First-principles data

CuSc5Te8 (F-43m) / r2SCAN+rVV10 and r2SCAN / stiffness matrix element C11: 68.0 GPa / stiffness matrix element C12: 47.0 GPa / stiffness matrix element C44: 20.4 GPa
ZnBe2Te3 (Cc) / r2SCAN meta-GGA / stiffness matrix element C11: 109 GPa / stiffness matrix element C12: 32.7 GPa / stiffness matrix element C13: 25.7 GPa / stiffness matrix element C22: 110 GPa / stiffness matrix element C23: 25.8 GPa / stiffness matrix element C33: 115 GPa
MgCdSi2P4 (I-4) / r2SCAN meta-GGA / stiffness matrix element C16: -0.8 GPa
CoCuF₆Sr (C2) / r2SCAN+U and HSE06 / stiffness matrix element C11: 103 GPa / stiffness matrix element C12: 52.9 GPa / stiffness matrix element C13: 57.6 GPa / stiffness matrix element C22: 113 GPa / stiffness matrix element C23: 55.4 GPa / stiffness matrix element C33: 81.5 GPa